Calculated properties

Compound & Symmetry & Case & Method & Energy of substitution [eV] \\
\hline
La2Pt4CuSi3 & C222 & Ru substituting for Pt (site 1 of 3), 1 in 12 & GGA-PBEsol & 0.42 \\